First-principles data

| Crystal | Symmetry | Functional | Formation energy per atom [eV per atom] |
|---|---|---|---|
| rhombohedral In3Se2 | R-3m | PBEsol | -0.37 |